We ran GGA-PBE on Hf2NbV6 [P-3m1] and found that its calculated density is 8.75 g/cm3, its ΔE vs. competing phases is 25 meV/atom, its E_coh per atom is 5.78 eV atom⁻¹ and its N(EF) is 2.26 per eV per atom.

We ran r2SCAN+U on LuCrF5 [P4/mmm] and found that its largest local moment is 2.98 μ_B, its magnetization is 0.00 T and its energy advantage of parallel spin alignment over the best alternative arrangement is -10 meV per magnetic atom.